{"formula": "Ru substituting for Al at the Σ9 (221)[1-10] symmetric tilt grain boundary in CsCl-type NiAl", "case": "one solute atom per 0.74 nm²", "xc": "DFT-r2SCAN", "remark": "not checked against measurements", "lowest segregation energy, referenced to a substitutional site in bulk NiAl (negative values favour segregation) [eV]": -0.97}